Calculated properties

transition-state theory on r2SCAN+rVV10 predicts that one NH3 molecule in glassy As$_2$Se$_3$ (at one supercell's bottleneck, with a closest H–Se contact of 2.64 Å and its centre 2.27 Å from the nearest atom of the empty host) (remark: not checked against measurements; a learned potential made the glass; a lower path may be missing; uncertain by an order of magnitude or more; a real film may be far more permeable) has a log10 of the permeability in mol/(m s Pa) (that cell's, dilute gas, 200 °C) of -19.6 and a log10 of the permeability in mol/(m s Pa) (that cell's, dilute gas, 400 °C) of -18.1.